Simulation summary

## InRh$_2$Sn$_2$(010) surface (Pmmn)
DFT (r2SCAN) results
E$_{surf}$: 0.90 J m⁻²

## ordered MgGa$_2$SiSb$_{0.125}$As$_{3.875}$(010) surface (Cm)
DFT (r2SCAN) results
E$_{surf}$: 0.71 J m⁻²